{"formula": "cobalt silicide (CoSi2)", "sg": "Fm-3m", "case": "cleavage through a sheet of Ni on Co sites in the (111) plane, fluorite-type structure, 2.05 Ni per nm² (1 per 4 primitive surface cells), charge-neutral cell, cleaved between atomic planes 1.53 Å apart, Si-terminated on both sides", "xc": "r²SCAN+rVV10 on r²SCAN geometries", "remark": "not checked against measurements", "change in the rigid work of separation per Ni atom (from the pure crystal's) [eV]": -0.22, "peak traction (in rigid separation, estimated at r2SCAN's peak opening) [GPa]": 31.3, "relative change in the peak traction (from the pure crystal's, estimated at r2SCAN's peak opening) [%]": -1.6}